Calculated properties

Formula & Symmetry & Case & Functional & net spin magnetisation per cell [μ_B] & Largest atomic spin magnetic moment [μ_B] \\
\hline
zinc-blende GaN & F-43m & Se substituting for Ga, 1 in 16 & r²SCAN+rVV10 & 1 & 0.420 \\